Computed values

Formula, System, Theory, Remark, Result
insertion HfI4(g) + SiH2(g) → Hf(SiH2I)I3(g), -, ωB97X-D3(BJ), -, d(Hf-I) for the reacting bond of reactant 1 2.64 angstrom; Mayer bond index for the Hf-I bond that reacts in the first reactant 1.26; Hirshfeld charge of Hf in the first reactant 0.39 e
transition state for HfI4 + Si(CH3)(OSiH3)3 → Hf(CH3)I3 + SiI(OSiH3)3 in the gas phase, singlet path; second reactant: a molecular model of a methyl; surface modeled: a low-k organosilicate, ωB97X-D3(BJ), "another of the model's groups binds in the highest saddle, which may lie too low", interatomic distance R(Hf-I) of the cleaving bond 3.05 angstrom; Mayer bond order of the scissile hafnium–iodine bond 0.42; interatomic distance R(Si-C) of the cleaving bond 2.44 angstrom; Mayer bond order of the scissile silicon–carbon bond 0.38; length of the developing hafnium–carbon bond 2.30 angstrom; MBO of the forming Hf–C bond 0.80
reaction of HfCl4 with HI to form HfCl3I and HCl in the gas phase, -, ωB97X-D3(BJ), -, new Hf–I bond length in the first product 2.65 angstrom; Mayer bond order of the first product's new hafnium–iodine bond 1.21; Hirshfeld stockholder charge on the first product's hafnium atom 0.59 e; length of the new hydrogen–chlorine bond in the second reaction product 1.28 angstrom; H–Cl Mayer bond order in the second product (new bond) 0.99
first-order saddle point on the gas-phase reaction path from HfI4 + Si(OH)2(OSiH3)2 to Hf(OSi(OH)(OSiH3)2)I3 + HI, singlet path; second reactant: a molecular model of a geminal silanol; surface modeled: silica, ωB97X-D3(BJ), "another of the model's groups binds in the highest saddle, which may lie too low", interatomic distance R(Hf-I) of the cleaving bond 3.04 angstrom; Mayer bond order of the scissile hafnium–iodine bond 0.49; interatomic distance R(H-O) of the cleaving bond 1.50 angstrom; Mayer bond order of the scissile hydrogen–oxygen bond 0.16; length of the developing hafnium–oxygen bond 2.09 angstrom; MBO of the forming Hf–O bond 0.72
gas-phase ligand-exchange reaction HfCl4 + AlI3 → HfCl3I + AlClI2, -, ωB97X-D3(BJ), -, new Hf–I bond length in the first product 2.65 angstrom; Mayer bond order of the first product's new hafnium–iodine bond 1.21; Hirshfeld stockholder charge on the first product's hafnium atom 0.59 e
gas-phase reaction HfI4 + SiF(OH)(OSiH3)2 → Hf(OSiF(OSiH3)2)I3 + HI, second reactant: a molecular model of a silanol beside a fluoride; surface modeled: silica, ωB97X-D3(BJ), -, d(Hf-I) for the reacting bond of reactant 1 2.64 angstrom; Mayer bond index for the Hf-I bond that reacts in the first reactant 1.26; Hirshfeld charge of Hf in the first reactant 0.39 e; H–O interatomic distance for the bond undergoing reaction in the second reactant 0.96 angstrom; Mayer bond order of the second reactant's reacting hydrogen–oxygen bond 0.93
gas-phase reaction HfI4 + SiCl(OSiH3)3 → HfClI3 + SiI(OSiH3)3, second reactant: a molecular model of a chloride; surface modeled: silica, ωB97X-D3(BJ), -, d(Hf-I) for the reacting bond of reactant 1 2.64 angstrom; Mayer bond index for the Hf-I bond that reacts in the first reactant 1.26; Hirshfeld charge of Hf in the first reactant 0.39 e; Si–Cl interatomic distance for the bond undergoing reaction in the second reactant 2.06 angstrom; Mayer bond order of the second reactant's reacting silicon–chlorine bond 1.12; partial atomic charge (Hirshfeld) on the reacting silicon of the second reactant 0.57 e
gas-phase reaction HfI4 + cyclo[NHSiH2NHSiH2] → Hf(cyclo[NSiH2NHSiH2])I3 + HI, second reactant: a molecular model of a silazane ring of two Si; surface modeled: silicon nitride, ωB97X-D3(BJ), -, d(Hf-I) for the reacting bond of reactant 1 2.64 angstrom; Mayer bond index for the Hf-I bond that reacts in the first reactant 1.26; Hirshfeld charge of Hf in the first reactant 0.39 e
reactant complex (RC) for HfI4 + HOSiH2OSiH2OH → Hf(OSiH2OSiH2OH)I3 + HI in the gas phase, singlet; second reactant: a molecular model of a pair of neighbouring silanols; surface modeled: silica, ωB97X-D3(BJ), -, Hf–I distance (bond broken in the reaction) 2.80 angstrom; Mayer bond order for the hafnium–iodine bond that undergoes cleavage in the reaction 0.91; H–O distance (bond broken in the reaction) 0.97 angstrom; Mayer bond order for the hydrogen–oxygen bond that undergoes cleavage in the reaction 0.88; distance between the Hf and O atoms that become bonded in the reaction 2.32 angstrom; MBO of the Hf–O bond that forms in the reaction 0.36
the reactant complex of the gas-phase reaction HfI4 + SiH(OSiH3)3 → Hf(Si(OSiH3)3)I3 + HI, singlet; second reactant: a molecular model of a hydride; surface modeled: silica, ωB97X-D3(BJ), -, Hf–I distance (bond broken in the reaction) 2.70 angstrom; Mayer bond order for the hafnium–iodine bond that undergoes cleavage in the reaction 1.10; H–Si distance (bond broken in the reaction) 1.46 angstrom; Mayer bond order for the hydrogen–silicon bond that undergoes cleavage in the reaction 0.96; distance between the Hf and Si atoms that become bonded in the reaction 3.37 angstrom; MBO of the Hf–Si bond that forms in the reaction 0.05
the transition state of the gas-phase reaction HfI4 + Si(NH2)4 → Hf(NH2)I3 + SiI(NH2)3, singlet path; second reactant: a molecular model of an amino group; surface modeled: silicon nitride, ωB97X-D3(BJ), "another of the model's groups binds in the highest saddle, which may lie too low", interatomic distance R(Hf-I) of the cleaving bond 4.27 angstrom; Mayer bond order of the scissile hafnium–iodine bond 0.09; interatomic distance R(Si-N) of the cleaving bond 1.78 angstrom; Mayer bond order of the scissile silicon–nitrogen bond 0.95; length of the developing hafnium–nitrogen bond 2.27 angstrom; MBO of the forming Hf–N bond 0.60
reactant complex (RC) for HfI4 + C6H5OH → Hf(OC6H5)I3 + HI in the gas phase, "singlet; second reactant: a molecular model of a phenolic hydroxyl; surface modeled: an oxidised carbon mask, or a resist", ωB97X-D3(BJ), -, Hf–I distance (bond broken in the reaction) 2.71 angstrom; Mayer bond order for the hafnium–iodine bond that undergoes cleavage in the reaction 1.01; H–O distance (bond broken in the reaction) 0.97 angstrom; Mayer bond order for the hydrogen–oxygen bond that undergoes cleavage in the reaction 0.90; distance between the Hf and O atoms that become bonded in the reaction 2.35 angstrom; MBO of the Hf–O bond that forms in the reaction 0.30
gaseous HfI(NMe2)3, -, PBE0-D3(BJ), -, Hf-I bond length (central atom to ligand) 2.771 angstrom; Hf-N bond length (central atom to ligand) 2.004 angstrom; partial charge on the central Hf from IAO population analysis 1.22 e; central-atom Hf charge from Bader charge analysis 2.34 e
the gas-phase reaction HfI4 + cyclo[OSiH2OSiH2] → Hf(OSiH2OSiH2I)I3, second reactant: a molecular model of a siloxane ring of two Si; surface modeled: silica, ωB97X-D3(BJ), "the new group bends back onto the metal, which a surface may not allow; the bond is only partly broken in the product", "r_Hf–I (broken bond, product geometry) 3.12 angstrom; Hf-I Mayer BO (cleaved bond, product) 0.32; length of the newly formed Hf–O bond in the product 1.92 angstrom; Mayer bond order between the newly bonded Hf and O atoms in the product 1.06; length of the newly formed Si–I bond in the product 2.46 angstrom; Mayer bond order between the newly bonded Si and I atoms in the product 1.01"